Computed values

Compound; System; Method; Remark; Average ion-clamped dielectric constant ε∞
Y,F-codoped polar orthorhombic Hf0.5Zr0.5O2 (Pca2₁) with Y on 12.5% of cation sites and F on 6.25% of anion sites; zero pressure, one Hf14Zr14Y4O60F4 SQS; PBEsol; not checked against measurements; 5.05
polar Pca2₁ phase of Hf0.5Zr0.5O2 with 3.12 cat.% Sr and 3.12 cat.% W; zero pressure, one Hf15Zr15SrWO64 SQS; LDA; not checked against measurements; 5.38
magnesium-doped Hf0.75Zr0.25O2, monoclinic P21/c polymorph, 3.12% cation-site substitution, 1.56% of O sites vacant as compensation; zero pressure, one Hf23Zr8MgO63 SQS; r2SCAN+rVV10; not checked against measurements; 4.59
terbium-doped tetragonal HfO2 (space group P42/nmc) with Tb on 6.25% of its cation sites and compensating vacancies on 1.56% of its O sites; zero pressure, one Hf30Tb2O63 SQS; r2SCAN; "not checked against measurements; the tetragonal cell is distorted, and is tetragonal only on average; the atoms moved further after the cell was relaxed, which leaves some stress"; 4.66
tetragonal polymorph of HfO2 (P42/nmc) with 6.25% of its cation sites taken by Sc and 6.25% by V; zero pressure, one Hf28Sc2V2O64 SQS; PBEsol; "not checked against measurements; the tetragonal cell is distorted, and is tetragonal only on average; the cell is held, and may deform if free"; 5.31
monoclinic P21/c Hf0.5Zr0.5O2 co-doped with Sr (6.25%) and W (6.25%) on the cation sublattice; zero pressure, one Hf14Zr14Sr2W2O64 SQS; LDA; not checked against measurements; 5.26
polar orthorhombic (Pca21) HfO2 with Se on 3.12% of the anion sites; stress-free, Hf32O62Se2 cell; r2SCAN; not checked against measurements; 4.99
polar orthorhombic (Pca21) HfO2 with Mg on 6.25% of the cation sites and Mo on 6.25% of the cation sites; stress-free, one quasi-random Hf28Mg2Mo2O64 cell; r2SCAN+rVV10; not checked against measurements; 4.93
tetragonal polymorph of HfO2 (P42/nmc) with 3.12% of its cation sites taken by Ba and 3.12% by Mo; zero pressure, one Hf30BaMoO64 SQS; r2SCAN; "not checked against measurements; the tetragonal cell is distorted, and is tetragonal only on average"; 4.75
Al,Cl-codoped polar orthorhombic ZrO2 (Pca2₁) with Al on 6.25% of cation sites and Cl on 3.12% of anion sites; zero pressure, one Zr30Al2O62Cl2 SQS; PBEsol; not checked against measurements; 5.41
monoclinic P21/c Hf0.5Zr0.5O2 co-doped with Zn (6.25%) and W (6.25%) on the cation sublattice; zero pressure, one Hf14Zr14Zn2W2O64 SQS; HSE06; not checked against measurements; 4.48
tetragonal (P42/nmc) HfO2 with Sc on 6.25% of the cation sites and H on 3.12% of the anion sites; stress-free, one quasi-random Hf30Sc2O62H2 cell; LDA; "not checked against measurements; the cell is held, and may deform if free"; 5.25
polar orthorhombic (Pca21) HfO2 with La on 12.5% of the cation sites and compensating vacancies on 3.12% of the O sites, with the dopants filling adjacent cation planes in turn, normal to the polar phase's a axis; stress-free, Hf28La4O62 cell; r2SCAN+rVV10; not checked against measurements; 4.66
tetragonal polymorph of ZrO2 (P42/nmc) with 3.12% of its cation sites taken by Si and 3.12% by Sn; zero pressure, one Zr30SiSnO64 SQS; r2SCAN; not checked against measurements; 4.99
sodium-doped tetragonal Hf0.5Zr0.5O2 (space group P42/nmc) with Na on 6.25% of its cation sites and compensating vacancies on 4.69% of its O sites; zero pressure, one Hf15Zr15Na2O61 SQS; r2SCAN+rVV10; "not checked against measurements; the tetragonal cell is distorted, and is tetragonal only on average"; 4.75
potassium-doped tetragonal Hf0.5Zr0.5O2 (space group P42/nmc) with K on 6.25% of its cation sites and compensating vacancies on 4.69% of its O sites; zero pressure, one Hf15Zr15K2O61 SQS; PBEsol; "not checked against measurements; the tetragonal cell is distorted, and is tetragonal only on average"; 5.14